Relaxed structures from a DFT study of Ni on P's site in free-standing monolayer phosphorene

They can include metastable forms and reference structures, such as a clean host or a free molecule. Learned potentials proposed many of the starting structures, and made any amorphous part.

A slab (NiP143, charge -1), relaxed in r2SCAN+rVV10:
144
Lattice="19.7268 0 0 0 27.5215 0 0 0 18" pbc="T T F"
P 19.538 26.874 7.526
P 16.417 26.917 7.793
P 18.103 2.739 7.948
P 14.849 2.75 7.915
P 17.983 25.348 7.853
P 14.724 25.518 7.936
P 13.123 27.031 7.919
P 11.541 2.731 7.984
P 9.888 4.193 8.036
P 13.187 4.197 8
P 16.477 4.243 7.987
P 11.463 25.583 8.019
P 9.847 27.076 8.036
P 8.248 2.722 8.058
P 0.083 4.123 8.118
P 6.595 4.183 8.091
P 1.66 7.258 8.122
P 4.945 7.281 8.106
P 8.239 7.311 8.083
P 11.529 7.316 8.065
P 14.813 7.307 8.07
P 18.106 7.28 8.09
P 0.027 8.741 8.115
P 3.292 8.739 8.124
P 6.581 8.764 8.104
P 9.882 8.783 8.091
P 13.174 8.783 8.089
P 16.468 8.76 8.094
P 1.649 11.876 8.121
P 4.933 11.879 8.121
P 8.223 11.887 8.116
P 11.513 11.894 8.114
P 14.803 11.889 8.111
P 18.091 11.88 8.115
P 0.008 13.348 8.128
P 3.289 13.348 8.131
P 6.574 13.352 8.128
P 9.864 13.36 8.124
P 13.16 13.361 8.123
P 16.45 13.354 8.124
P 1.637 16.476 8.137
P 4.92 16.474 8.138
P 8.204 16.474 8.139
P 11.498 16.471 8.137
P 14.792 16.475 8.136
P 18.08 16.476 8.133
P 3.279 17.946 8.141
P 6.56 17.945 8.139
P 9.85 17.939 8.143
P 13.143 17.94 8.143
P 16.436 17.946 8.132
P 19.722 17.947 8.136
P 11.477 21.018 8.132
P 14.782 21.018 8.136
P 1.637 21.084 8.14
P 4.894 21.105 8.147
P 8.183 21.053 8.139
P 18.087 21.086 8.121
P 6.556 22.547 8.15
P 9.843 22.5 8.116
P 13.127 22.477 8.093
P 16.404 22.507 8.103
P 0.009 22.567 8.132
P 8.184 25.63 8.116
P 4.981 2.69 8.196
P 3.278 4.085 8.157
P 3.251 22.585 8.158
P 4.887 25.669 8.192
P 6.559 27.113 8.152
P 3.335 27.242 8.272
P 1.631 2.571 8.372
P 1.464 26.257 8.746
Ni 0.281 0.488 9.315
P 16.532 0.304 9.841
P 18.223 1.686 9.888
P 14.913 1.785 9.939
P 13.223 0.385 9.98
P 11.599 1.865 10.05
P 18.049 24.884 10.046
P 9.945 0.416 10.103
P 8.318 1.888 10.143
P 9.899 4.998 10.132
P 13.183 4.977 10.107
P 16.454 4.961 10.109
P 14.821 6.446 10.144
P 11.547 6.455 10.138
P 11.496 24.82 10.133
P 14.757 24.844 10.082
P 6.668 0.442 10.232
P 3.317 4.969 10.21
P 6.618 5.01 10.175
P 19.72 4.951 10.202
P 1.649 6.419 10.21
P 18.091 6.437 10.173
P 4.953 6.456 10.191
P 8.262 6.475 10.163
P 0.01 9.567 10.205
P 3.298 9.57 10.211
P 6.587 9.577 10.196
P 9.879 9.585 10.187
P 13.163 9.584 10.185
P 16.451 9.572 10.19
P 1.652 11.038 10.207
P 4.939 11.043 10.206
P 8.229 11.05 10.199
P 14.811 11.048 10.194
P 18.095 11.04 10.2
P 11.521 11.057 10.197
P -0.001 14.171 10.22
P 3.284 14.17 10.221
P 6.57 14.169 10.22
P 9.859 14.172 10.217
P 13.153 14.174 10.216
P 16.442 14.172 10.217
P 1.641 15.641 10.223
P 4.927 15.64 10.224
P 8.212 15.641 10.224
P 11.505 15.641 10.223
P 14.798 15.644 10.222
P 18.084 15.643 10.22
P 3.272 18.777 10.229
P 6.548 18.777 10.226
P 9.841 18.758 10.233
P 13.136 18.751 10.236
P 16.441 18.777 10.219
P 19.715 18.782 10.222
P 1.632 20.249 10.225
P 8.2 20.235 10.229
P 11.49 20.223 10.231
P 14.779 20.228 10.232
P 4.908 20.252 10.23
P 18.077 20.257 10.213
P 6.561 23.363 10.24
P 9.856 23.35 10.193
P 13.138 23.354 10.158
P 16.409 23.39 10.172
P 19.666 23.386 10.218
P 8.217 24.824 10.21
P 5.076 1.952 10.303
P 3.252 23.388 10.253
P 4.916 24.842 10.274
P 3.419 0.528 10.37
P 1.587 24.828 10.448
P 1.642 1.803 10.474

A slab (NiP143, charge -1, net moment 2 μB), relaxed in r2SCAN+rVV10:
144
Lattice="19.7268 0 0 0 27.5215 0 0 0 18" pbc="T T F"
P 1.661 25.603 7.808
P 18.067 25.604 7.808
P 0.001 27.047 7.791
P 4.932 2.739 7.936
P 14.795 2.74 7.936
P 8.22 2.755 7.902
P 11.508 2.755 7.902
P 9.864 4.225 7.946
P 4.934 25.622 7.883
P 8.224 25.605 7.876
P 11.504 25.605 7.876
P 14.793 25.622 7.882
P 3.291 27.096 7.858
P 6.588 27.081 7.855
P 9.864 27.077 7.854
P 13.14 27.081 7.855
P 16.437 27.096 7.857
P 3.274 4.196 8.005
P 6.568 4.215 7.967
P 13.159 4.215 7.967
P 16.454 4.197 8.004
P 8.218 7.327 8.041
P 11.51 7.327 8.041
P 4.916 21.038 8.031
P 8.214 21.014 8.011
P 11.514 21.015 8.011
P 14.812 21.039 8.032
P 1.641 21.059 8.036
P 18.086 21.059 8.036
P 0 22.528 7.992
P 3.285 22.523 8.008
P 6.574 22.49 7.972
P 9.864 22.477 7.962
P 13.154 22.49 7.972
P 16.443 22.523 8.008
P 1.66 2.679 8.083
P 18.067 2.68 8.081
P 0.001 4.126 8.054
P 1.641 7.281 8.09
P 4.931 7.309 8.062
P 14.796 7.309 8.061
P 18.087 7.281 8.09
P 0 8.751 8.108
P 3.275 8.762 8.099
P 6.568 8.789 8.079
P 9.864 8.794 8.073
P 13.159 8.789 8.079
P 16.452 8.762 8.099
P 1.642 11.878 8.12
P 4.927 11.883 8.113
P 8.218 11.889 8.107
P 11.509 11.889 8.107
P 14.8 11.883 8.113
P 18.085 11.878 8.12
P 0 13.348 8.123
P 3.283 13.35 8.12
P 16.445 13.35 8.12
P 6.57 13.354 8.114
P 9.864 13.357 8.111
P 13.157 13.354 8.114
P 1.642 16.465 8.106
P 4.925 16.462 8.102
P 8.216 16.458 8.096
P 11.511 16.458 8.096
P 14.803 16.462 8.102
P 18.086 16.465 8.106
P 0.001 17.935 8.088
P 3.284 17.934 8.087
P 6.571 17.927 8.08
P 9.864 17.923 8.076
P 13.156 17.927 8.08
P 16.444 17.934 8.087
Ni 0.001 0.401 9.806
P 6.607 0.389 9.936
P 9.864 0.398 9.936
P 13.121 0.389 9.936
P 1.641 24.922 9.939
P 18.087 24.922 9.94
P 3.318 0.375 9.969
P 16.41 0.375 9.968
P 4.96 1.828 9.984
P 14.768 1.828 9.984
P 8.231 1.862 9.959
P 11.496 1.861 9.959
P 6.574 23.375 10.032
P 9.864 23.361 10.024
P 13.153 23.375 10.032
P 0 23.451 10.04
P 8.226 24.831 9.985
P 11.502 24.831 9.985
P 4.946 24.859 9.996
P 14.782 24.859 9.996
P 1.679 1.796 10.124
P 18.05 1.797 10.122
P 0 4.937 10.141
P 3.307 4.958 10.11
P 6.583 4.978 10.079
P 9.864 4.983 10.06
P 13.144 4.979 10.079
P 16.421 4.958 10.11
P 4.938 6.444 10.132
P 14.79 6.444 10.131
P 8.222 6.45 10.107
P 11.505 6.451 10.107
P 8.22 20.25 10.121
P 11.508 20.25 10.121
P 1.642 20.269 10.141
P 4.933 20.259 10.136
P 14.795 20.259 10.136
P 18.086 20.269 10.14
P 3.28 23.418 10.07
P 16.448 23.418 10.07
P 1.646 6.413 10.163
P 18.081 6.413 10.163
P 0 9.568 10.201
P 3.288 9.571 10.195
P 6.577 9.58 10.179
P 9.864 9.583 10.175
P 13.15 9.58 10.179
P 16.439 9.571 10.194
P 1.643 11.04 10.205
P 4.929 11.045 10.197
P 14.798 11.045 10.197
P 18.085 11.04 10.205
P 8.219 11.053 10.191
P 11.508 11.053 10.191
P 0 14.182 10.209
P 3.286 14.182 10.207
P 6.574 14.182 10.201
P 9.864 14.183 10.198
P 13.154 14.182 10.201
P 16.442 14.182 10.207
P 1.643 15.653 10.202
P 4.93 15.653 10.197
P 8.218 15.652 10.192
P 11.509 15.652 10.192
P 14.798 15.653 10.197
P 18.085 15.653 10.202
P 0 18.796 10.164
P 3.284 18.794 10.163
P 6.573 18.783 10.156
P 9.864 18.779 10.151
P 13.155 18.783 10.156
P 16.444 18.794 10.163

A slab (NiP143, charge -1, net moment 2 μB), relaxed in r2SCAN+rVV10:
144
Lattice="19.7268 0 0 0 27.5215 0 0 0 18" pbc="T T F"
P 1.66 25.603 7.782
P 18.066 25.603 7.784
P 0 27.047 7.764
P 3.291 27.095 7.833
P 6.588 27.081 7.834
P 9.864 27.076 7.835
P 13.139 27.08 7.836
P 16.435 27.095 7.835
P 4.932 2.745 7.924
P 14.795 2.744 7.925
P 8.22 2.762 7.891
P 11.508 2.761 7.891
P 9.864 4.231 7.942
P 4.935 25.621 7.86
P 8.224 25.604 7.858
P 11.503 25.603 7.859
P 14.792 25.62 7.862
P -0.001 4.129 8.048
P 3.273 4.201 8.001
P 6.568 4.221 7.963
P 13.159 4.22 7.963
P 16.455 4.199 8.002
P 4.916 21.034 8.031
P 8.214 21.009 8.012
P 11.513 21.009 8.012
P 14.811 21.034 8.031
P 1.641 21.054 8.032
P 18.085 21.054 8.033
P -0.001 22.523 7.98
P 3.284 22.518 7.998
P 6.574 22.485 7.965
P 9.863 22.472 7.955
P 13.153 22.485 7.965
P 16.442 22.519 7.999
P 1.66 2.683 8.069
P 18.067 2.681 8.072
P 1.641 7.285 8.101
P 4.93 7.314 8.073
P 8.217 7.332 8.053
P 11.509 7.332 8.053
P 14.797 7.314 8.073
P 18.086 7.285 8.101
P 0 8.755 8.126
P 3.275 8.766 8.117
P 6.567 8.793 8.098
P 9.863 8.799 8.092
P 13.159 8.793 8.097
P 16.453 8.766 8.117
P 1.642 11.879 8.147
P 4.927 11.884 8.141
P 8.218 11.89 8.135
P 11.509 11.89 8.135
P 14.8 11.884 8.14
P 18.085 11.879 8.147
P 3.282 13.35 8.148
P 6.57 13.354 8.143
P 9.863 13.358 8.139
P 13.157 13.354 8.143
P 16.444 13.35 8.148
P 1.641 16.462 8.127
P 4.925 16.459 8.124
P 8.216 16.454 8.119
P 11.511 16.454 8.119
P 14.802 16.459 8.124
P 18.085 16.462 8.127
P 0 17.931 8.102
P 3.284 17.93 8.102
P 6.571 17.924 8.096
P 9.863 17.919 8.093
P 13.156 17.924 8.097
P 16.443 17.93 8.102
P 0 13.348 8.15
Ni 0 0.398 9.782
P 3.318 0.371 9.945
P 6.607 0.387 9.917
P 9.864 0.397 9.917
P 13.12 0.387 9.918
P 16.408 0.371 9.948
P 8.231 1.859 9.944
P 11.496 1.86 9.944
P 1.639 24.927 9.916
P 18.087 24.927 9.918
P 4.959 1.824 9.968
P 14.767 1.825 9.969
P 6.573 23.38 10.02
P 9.863 23.364 10.013
P 13.153 23.379 10.021
P 0 23.456 10.023
P 8.225 24.834 9.969
P 11.502 24.834 9.97
P 4.945 24.863 9.976
P 14.781 24.863 9.979
P 1.677 1.791 10.106
P 18.049 1.79 10.11
P 0 4.931 10.139
P 3.306 4.952 10.11
P 6.583 4.973 10.079
P 9.864 4.978 10.06
P 13.144 4.974 10.079
P 16.421 4.952 10.11
P 4.937 6.439 10.138
P 8.222 6.445 10.114
P 11.505 6.445 10.114
P 14.79 6.439 10.139
P 1.641 20.276 10.142
P 4.932 20.265 10.139
P 8.219 20.256 10.126
P 11.508 20.256 10.127
P 14.795 20.265 10.14
P 18.085 20.275 10.142
P 3.278 23.424 10.055
P 16.448 23.423 10.057
P 1.646 6.407 10.17
P 18.081 6.407 10.17
P 0 9.565 10.222
P 3.288 9.568 10.216
P 6.577 9.576 10.201
P 9.863 9.58 10.196
P 13.15 9.576 10.201
P 16.439 9.568 10.216
P 1.642 11.037 10.231
P 4.929 11.043 10.223
P 8.219 11.05 10.217
P 11.508 11.05 10.217
P 14.798 11.042 10.223
P 18.084 11.037 10.231
P 0 14.185 10.236
P 3.285 14.185 10.234
P 6.573 14.185 10.229
P 9.863 14.185 10.226
P 13.154 14.184 10.229
P 16.441 14.185 10.234
P 1.642 15.656 10.225
P 4.929 15.656 10.222
P 8.218 15.655 10.217
P 11.509 15.655 10.217
P 14.798 15.656 10.222
P 18.084 15.656 10.225
P 0 18.803 10.174
P 3.282 18.801 10.173
P 6.572 18.789 10.168
P 9.863 18.785 10.164
P 13.154 18.789 10.168
P 16.444 18.801 10.173

A slab (NiP143, charge -1), relaxed in HSE06:
144
Lattice="19.7035 0 0 0 27.4992 0 0 0 18" pbc="T T F"
P 19.496 26.813 7.554
P 16.402 26.881 7.817
P 14.832 2.754 7.926
P 17.947 25.292 7.876
P 13.107 27.002 7.93
P 11.526 2.734 7.994
P 18.085 2.749 7.954
P 13.171 4.198 8.016
P 16.457 4.248 8.002
P 14.705 25.489 7.958
P 11.446 25.557 8.028
P 9.831 27.05 8.039
P 8.236 2.728 8.065
P 0.083 4.14 8.128
P 6.591 4.195 8.106
P 9.877 4.196 8.051
P 4.941 7.288 8.137
P 8.23 7.313 8.109
P 11.515 7.316 8.091
P 14.794 7.306 8.098
P 18.082 7.281 8.121
P 0.025 8.742 8.149
P 6.575 8.768 8.136
P 9.87 8.783 8.122
P 13.158 8.782 8.121
P 16.446 8.76 8.128
P 11.497 11.883 8.149
P 14.782 11.878 8.149
P 11.457 20.995 8.15
P 18.054 21.053 8.137
P -0.002 22.531 8.14
P 9.825 22.477 8.127
P 13.106 22.452 8.11
P 16.374 22.476 8.12
P 8.167 25.608 8.117
P 6.542 27.09 8.15
P 4.973 2.709 8.196
P 3.286 4.122 8.173
P 1.658 7.262 8.152
P 3.288 8.742 8.157
P 1.644 11.865 8.16
P 4.925 11.869 8.158
P 8.211 11.877 8.151
P 18.066 11.87 8.154
P 0.004 13.337 8.165
P 3.282 13.336 8.166
P 6.564 13.34 8.162
P 9.851 13.348 8.159
P 13.141 13.349 8.159
P 16.427 13.343 8.161
P 1.63 16.455 8.166
P 4.91 16.453 8.166
P 8.191 16.453 8.166
P 11.479 16.45 8.166
P 14.769 16.455 8.166
P 18.053 16.455 8.164
P 3.27 17.923 8.165
P 6.549 17.923 8.161
P 9.834 17.918 8.165
P 13.121 17.918 8.168
P 16.41 17.924 8.159
P 19.693 17.924 8.161
P 8.168 21.029 8.153
P 14.754 20.989 8.156
P 1.628 21.051 8.152
P 4.885 21.073 8.159
P 3.243 22.549 8.161
P 6.542 22.52 8.155
P 4.873 25.646 8.194
P 3.319 27.215 8.27
P 1.657 2.617 8.361
P 1.459 26.228 8.769
Ni 0.254 0.455 9.349
P 16.515 0.312 9.847
P 18.192 1.71 9.89
P 14.891 1.783 9.937
P 13.203 0.383 9.976
P 11.579 1.861 10.045
P 9.926 0.413 10.093
P 8.301 1.886 10.134
P 9.887 4.992 10.138
P 13.166 4.971 10.114
P 16.433 4.956 10.117
P 11.533 6.448 10.149
P 11.474 24.799 10.131
P 14.734 24.814 10.091
P 18.016 24.836 10.055
P 6.649 0.443 10.215
P 3.318 4.979 10.225
P 6.611 5.01 10.183
P 19.698 4.95 10.207
P 1.646 6.421 10.225
P 14.803 6.439 10.156
P 18.067 6.433 10.188
P 4.953 6.463 10.209
P 8.254 6.472 10.175
P 0.008 9.56 10.229
P 3.293 9.565 10.234
P 6.58 9.573 10.219
P 9.866 9.578 10.209
P 13.145 9.575 10.208
P 16.429 9.564 10.213
P 1.648 11.031 10.234
P 4.933 11.037 10.231
P 8.22 11.044 10.223
P 11.506 11.048 10.22
P 14.791 11.039 10.219
P 18.071 11.032 10.226
P 3.277 14.159 10.243
P 6.56 14.158 10.241
P 9.844 14.16 10.239
P 13.133 14.162 10.239
P 16.418 14.161 10.24
P 19.699 14.16 10.243
P 1.636 15.629 10.243
P 4.918 15.628 10.242
P 8.199 15.629 10.242
P 11.486 15.629 10.242
P 14.776 15.631 10.242
P 18.058 15.631 10.241
P 9.822 18.741 10.241
P 13.112 18.731 10.248
P 3.264 18.758 10.238
P 6.536 18.759 10.233
P 16.414 18.756 10.232
P 19.687 18.762 10.233
P 1.625 20.229 10.23
P 4.898 20.232 10.232
P 8.185 20.218 10.233
P 11.469 20.205 10.238
P 14.753 20.206 10.242
P 18.049 20.235 10.219
P 6.545 23.343 10.231
P 9.835 23.331 10.19
P 13.111 23.33 10.162
P 16.376 23.349 10.179
P 19.636 23.344 10.216
P 3.248 23.353 10.242
P 8.197 24.804 10.2
P 3.398 0.54 10.349
P 5.062 1.955 10.286
P 4.9 24.817 10.264
P 1.632 1.822 10.446
P 1.581 24.782 10.444

A slab (NiP143, charge -1, net moment 2 μB), relaxed in HSE06:
144
Lattice="19.7035 0 0 0 27.4992 0 0 0 18" pbc="T T F"
P 1.665 25.582 7.777
P 8.214 25.576 7.85
P 11.49 25.576 7.85
P 18.038 25.582 7.776
P 0 27.013 7.801
P 9.852 27.048 7.826
P 6.582 27.054 7.83
P 13.121 27.054 7.83
P 4.925 2.745 7.94
P 14.779 2.745 7.94
P 8.21 2.764 7.895
P 11.494 2.763 7.895
P 9.852 22.447 7.947
P 4.926 25.601 7.861
P 14.778 25.602 7.861
P 3.289 27.08 7.852
P 16.415 27.08 7.852
P 3.266 4.199 8.029
P 6.559 4.22 7.977
P 9.852 4.231 7.95
P 13.146 4.22 7.976
P 16.438 4.198 8.029
P 1.641 21.027 8.029
P 4.911 21.008 8.025
P 8.204 20.985 8.004
P 11.5 20.985 8.004
P 14.792 21.007 8.025
P 18.063 21.027 8.029
P 0 22.494 7.973
P 3.282 22.491 7.994
P 6.566 22.459 7.957
P 13.138 22.46 7.957
P 16.421 22.491 7.994
P 1.663 2.678 8.118
P 18.041 2.677 8.118
P 0 4.119 8.093
P 1.639 7.273 8.12
P 4.926 7.306 8.086
P 8.208 7.325 8.063
P 11.496 7.325 8.063
P 14.778 7.306 8.085
P 18.065 7.273 8.119
P 0 8.743 8.138
P 3.27 8.755 8.128
P 6.56 8.785 8.106
P 9.852 8.79 8.1
P 13.144 8.785 8.106
P 16.434 8.755 8.127
P 4.922 11.869 8.143
P 8.209 11.876 8.138
P 11.495 11.876 8.138
P 14.782 11.869 8.144
P 3.279 13.335 8.149
P 6.563 13.339 8.143
P 9.852 13.343 8.14
P 13.141 13.34 8.143
P 16.425 13.335 8.149
P 1.64 16.442 8.125
P 4.92 16.439 8.121
P 8.207 16.435 8.116
P 11.497 16.435 8.116
P 14.784 16.439 8.121
P 18.064 16.442 8.125
P 0 17.911 8.1
P 3.281 17.91 8.099
P 6.564 17.903 8.093
P 9.852 17.899 8.088
P 13.14 17.903 8.093
P 16.423 17.91 8.099
P 1.64 11.864 8.15
P 18.064 11.864 8.151
P 0 13.333 8.152
Ni 0 0.369 9.873
P 6.609 0.377 9.902
P 9.852 0.388 9.897
P 13.095 0.377 9.902
P 8.225 1.851 9.931
P 11.478 1.851 9.931
P 8.216 24.808 9.948
P 11.488 24.808 9.948
P 1.643 24.892 9.892
P 18.061 24.892 9.891
P 3.331 0.364 9.958
P 16.373 0.364 9.958
P 4.967 1.814 9.968
P 14.737 1.814 9.968
P 9.852 23.338 9.992
P 0 23.428 10.001
P 3.278 23.395 10.039
P 6.567 23.353 10.001
P 13.137 23.353 10.001
P 16.426 23.395 10.039
P 4.942 24.836 9.962
P 14.762 24.836 9.962
P 3.306 4.954 10.124
P 6.577 4.97 10.081
P 9.852 4.974 10.058
P 13.127 4.97 10.081
P 16.398 4.954 10.124
P 4.936 6.438 10.142
P 8.214 6.441 10.114
P 11.49 6.441 10.113
P 14.768 6.438 10.141
P 9.852 18.766 10.146
P 4.927 20.243 10.122
P 8.21 20.235 10.108
P 11.494 20.235 10.108
P 14.777 20.242 10.122
P 1.64 20.252 10.125
P 18.064 20.252 10.125
P 1.715 1.802 10.151
P 17.988 1.803 10.151
P 0 4.935 10.165
P 1.647 6.408 10.181
P 18.057 6.408 10.18
P 0 9.557 10.218
P 3.285 9.561 10.212
P 6.57 9.569 10.196
P 9.852 9.572 10.191
P 13.134 9.569 10.196
P 16.419 9.561 10.211
P 1.641 11.029 10.223
P 4.924 11.035 10.215
P 8.21 11.042 10.209
P 11.494 11.042 10.209
P 14.78 11.034 10.215
P 18.063 11.029 10.223
P 0 14.169 10.224
P 3.282 14.169 10.222
P 6.566 14.17 10.217
P 9.852 14.17 10.214
P 13.138 14.17 10.217
P 16.422 14.169 10.222
P 1.641 15.64 10.211
P 4.924 15.64 10.207
P 8.209 15.64 10.203
P 11.495 15.64 10.203
P 14.78 15.64 10.208
P 18.063 15.64 10.211
P 0 18.78 10.159
P 3.28 18.779 10.157
P 6.566 18.768 10.151
P 13.138 18.768 10.151
P 16.424 18.779 10.157

A slab (NiP143, charge -2, net moment 1 μB), relaxed in r2SCAN+rVV10:
144
Lattice="19.7268 0 0 0 27.5215 0 0 0 18" pbc="T T F"
P 19.528 26.881 7.521
P 17.979 25.346 7.843
P 16.411 26.913 7.782
P 14.843 2.764 7.922
P 14.717 25.515 7.92
P 13.117 27.028 7.903
P 11.536 2.745 7.988
P 18.103 2.748 7.966
P 13.182 4.211 8.017
P 16.475 4.251 8.013
P 11.457 25.58 7.999
P 9.843 27.074 8.019
P 8.247 2.736 8.064
P 0.082 4.131 8.146
P 6.596 4.197 8.116
P 9.885 4.208 8.054
P 8.239 7.325 8.135
P 11.526 7.331 8.114
P 14.81 7.321 8.123
P 18.104 7.295 8.15
P 9.88 8.796 8.15
P 13.171 8.796 8.149
P 8.181 21.041 8.143
P 11.473 21.006 8.133
P 14.778 21.007 8.142
P 18.084 21.075 8.135
P 6.556 22.535 8.147
P 9.839 22.488 8.108
P 13.123 22.464 8.086
P 16.4 22.495 8.105
P 0.007 22.555 8.138
P 8.182 25.628 8.098
P 6.559 27.111 8.138
P 4.983 2.703 8.21
P 3.281 4.098 8.187
P 1.66 7.273 8.185
P 4.947 7.297 8.167
P 0.026 8.754 8.186
P 3.294 8.752 8.194
P 6.583 8.778 8.17
P 16.465 8.773 8.16
P 1.649 11.88 8.206
P 4.935 11.883 8.202
P 8.222 11.89 8.189
P 11.51 11.898 8.184
P 14.799 11.892 8.186
P 18.089 11.885 8.196
P 3.29 13.349 8.208
P 0.007 13.351 8.207
P 6.575 13.354 8.2
P 9.862 13.362 8.19
P 13.155 13.363 8.19
P 16.446 13.356 8.198
P 1.638 16.469 8.197
P 4.921 16.466 8.194
P 8.203 16.464 8.188
P 11.493 16.462 8.182
P 14.788 16.466 8.186
P 18.078 16.468 8.19
P 3.28 17.936 8.187
P 6.561 17.936 8.177
P 9.847 17.929 8.175
P 13.138 17.929 8.176
P 16.432 17.935 8.173
P 19.721 17.936 8.182
P 1.636 21.074 8.154
P 4.894 21.093 8.159
P 3.251 22.573 8.162
P 4.889 25.667 8.179
P 3.339 27.243 8.261
P 1.635 2.582 8.385
P 1.466 26.253 8.726
Ni 0.28 0.479 9.314
P 16.525 0.3 9.835
P 18.22 1.674 9.896
P 14.905 1.777 9.94
P 13.215 0.378 9.973
P 18.045 24.884 10.039
P 9.943 0.408 10.098
P 8.32 1.881 10.15
P 11.594 1.858 10.053
P 13.178 4.971 10.14
P 16.448 4.954 10.143
P 11.491 24.82 10.125
P 14.749 24.842 10.075
P 6.672 0.435 10.229
P 19.718 4.943 10.238
P 6.623 5.006 10.215
P 9.899 4.991 10.168
P 11.545 6.448 10.189
P 14.816 6.439 10.194
P 18.087 6.428 10.225
P 4.957 6.45 10.249
P 8.265 6.471 10.218
P 18.072 20.263 10.239
P 9.854 23.35 10.192
P 6.562 23.365 10.241
P 13.131 23.354 10.155
P 16.403 23.394 10.173
P 19.663 23.389 10.222
P 8.217 24.823 10.204
P 5.079 1.94 10.313
P 3.32 4.964 10.25
P 1.649 6.411 10.265
P 0.008 9.57 10.283
P 3.3 9.573 10.29
P 6.591 9.58 10.276
P 9.879 9.587 10.263
P 13.159 9.586 10.258
P 16.446 9.575 10.264
P 1.652 11.04 10.295
P 4.942 11.045 10.293
P 14.805 11.05 10.275
P 18.091 11.042 10.284
P 8.232 11.053 10.284
P 11.518 11.059 10.277
P 3.286 14.181 10.302
P 6.573 14.179 10.299
P 9.858 14.182 10.293
P 13.147 14.184 10.29
P 16.436 14.183 10.293
P 19.724 14.182 10.299
P 4.93 15.649 10.296
P 1.642 15.65 10.295
P 8.213 15.651 10.293
P 11.501 15.651 10.288
P 14.792 15.653 10.288
P 18.08 15.652 10.29
P 3.274 18.787 10.273
P 6.55 18.786 10.267
P 9.84 18.767 10.27
P 13.13 18.76 10.271
P 16.435 18.785 10.258
P 19.713 18.791 10.265
P 8.202 20.243 10.253
P 11.487 20.232 10.251
P 14.772 20.235 10.253
P 1.631 20.257 10.253
P 4.911 20.26 10.258
P 3.253 23.39 10.257
P 4.918 24.843 10.268
P 3.421 0.518 10.365
P 1.586 24.831 10.439
P 1.643 1.789 10.479

A slab (NiP143, charge -2, net moment 1 μB), relaxed in HSE06:
144
Lattice="19.7035 0 0 0 27.4992 0 0 0 18" pbc="T T F"
P 1.669 25.578 7.77
P 18.035 25.579 7.771
P 0 27.008 7.789
P 6.588 27.05 7.831
P 9.852 27.043 7.828
P 13.117 27.05 7.832
P 4.931 2.748 7.937
P 14.774 2.748 7.94
P 8.213 2.766 7.894
P 11.492 2.766 7.895
P 9.853 4.234 7.947
P 4.932 25.597 7.861
P 8.218 25.571 7.851
P 11.487 25.571 7.852
P 14.772 25.598 7.862
P 3.294 27.074 7.851
P 16.41 27.074 7.852
P 3.269 4.198 8.024
P 6.563 4.223 7.972
P 13.142 4.223 7.975
P 16.435 4.199 8.026
P 1.643 21.021 8.028
P 4.917 21.001 8.025
P 8.207 20.977 8.005
P 11.498 20.977 8.006
P 14.788 21.001 8.027
P 18.061 21.02 8.029
P 9.852 22.439 7.951
P 0 22.486 7.976
P 3.287 22.483 7.996
P 6.571 22.452 7.96
P 13.133 22.452 7.961
P 16.417 22.482 7.998
P 1.665 2.679 8.117
P 18.039 2.679 8.117
P 0 4.118 8.09
P 1.641 7.282 8.116
P 4.931 7.314 8.082
P 8.211 7.332 8.059
P 11.494 7.332 8.061
P 14.774 7.314 8.086
P 18.063 7.283 8.118
P 0 8.75 8.135
P 3.274 8.762 8.123
P 6.565 8.793 8.099
P 9.853 8.798 8.094
P 13.14 8.793 8.103
P 16.43 8.762 8.127
P 1.642 11.87 8.15
P 4.927 11.875 8.14
P 8.212 11.881 8.134
P 11.494 11.88 8.136
P 14.777 11.875 8.145
P 3.283 13.339 8.147
P 6.568 13.344 8.139
P 9.853 13.348 8.136
P 13.137 13.344 8.143
P 1.642 16.439 8.125
P 4.925 16.436 8.12
P 8.209 16.432 8.114
P 11.495 16.431 8.116
P 14.779 16.436 8.124
P 18.062 16.439 8.127
P 0 17.906 8.102
P 3.285 17.905 8.1
P 6.569 17.9 8.093
P 9.853 17.896 8.089
P 13.136 17.9 8.096
P 16.419 17.905 8.103
P 18.061 11.869 8.153
P 0 13.336 8.152
P 16.421 13.338 8.151
Ni 0.001 0.363 9.863
P 6.612 0.377 9.907
P 9.852 0.388 9.907
P 13.092 0.377 9.909
P 8.227 1.852 9.938
P 11.476 1.851 9.939
P 1.644 24.888 9.886
P 18.061 24.888 9.887
P 3.335 0.365 9.958
P 16.37 0.364 9.959
P 4.971 1.814 9.968
P 14.734 1.814 9.971
P 6.571 23.347 10.011
P 9.852 23.333 10.007
P 13.133 23.347 10.011
P 0 23.425 10.003
P 3.281 23.393 10.043
P 16.424 23.393 10.044
P 4.947 24.83 9.967
P 8.218 24.803 9.959
P 11.486 24.803 9.959
P 14.758 24.83 9.967
P 1.716 1.798 10.149
P 17.988 1.798 10.149
P 3.31 4.961 10.12
P 6.581 4.977 10.083
P 9.852 4.98 10.063
P 13.123 4.977 10.085
P 16.395 4.96 10.122
P 4.939 6.444 10.142
P 8.216 6.448 10.119
P 11.488 6.448 10.121
P 14.765 6.443 10.146
P 1.642 20.245 10.128
P 4.932 20.235 10.129
P 8.212 20.228 10.12
P 11.492 20.228 10.121
P 14.773 20.236 10.131
P 18.063 20.245 10.128
P 0.001 4.942 10.161
P 1.649 6.413 10.178
P 18.056 6.413 10.18
P 0.001 9.564 10.219
P 3.288 9.567 10.211
P 6.574 9.576 10.199
P 9.852 9.578 10.198
P 13.13 9.576 10.203
P 16.417 9.567 10.215
P 1.644 11.034 10.226
P 4.928 11.04 10.219
P 8.212 11.048 10.218
P 11.492 11.048 10.22
P 14.776 11.039 10.224
P 18.062 11.033 10.229
P 0.001 14.17 10.229
P 3.286 14.17 10.226
P 6.57 14.169 10.225
P 9.852 14.17 10.226
P 13.134 14.17 10.229
P 16.419 14.17 10.23
P 1.644 15.639 10.216
P 4.928 15.638 10.215
P 8.211 15.639 10.215
P 11.493 15.639 10.216
P 14.776 15.638 10.218
P 18.062 15.639 10.218
P 0.001 18.776 10.164
P 3.283 18.774 10.164
P 6.57 18.762 10.163
P 9.852 18.759 10.162
P 13.135 18.762 10.165
P 16.421 18.774 10.166
